1. trigonal Ni₂Ga₂Al (P-3m1, no. 164), slab: large: RPBE (remark: +0.87 eV and +0.97 eV on other faces) RPBE adsorption energy of H relative to that of CO 0.44 eV